Computed values

| crystal | space group | system | theory | result |
|---|---|---|---|---|
| stage-1 rubidium graphite | - | - | r2SCAN | calculated density 2.51 g/cm3; formation energy with respect to competing phases -23 meV per atom; E<sub>coh</sub> 6.91 eV per atom; N(E<sub>F</sub>) 0.20 per eV per atom |
| Sc<sub>4</sub>As<sub>3</sub>Se | R-3m | (01-18) surface | r2SCAN | workfunction 3.66 eV |
| Li<sub>8</sub>In<sub>3</sub> | R-3m | (11-20) surface | r2SCAN | E<sub>surf</sub> 0.66 J m-2 |
| Pd<sub>2</sub>CuAl | Fm-3m | neutral v<sub>Al</sub> defect | r2SCAN | M<sub>tot</sub>(with vacancy) − M<sub>tot</sub>(pristine) 0.00 Bohr magnetons |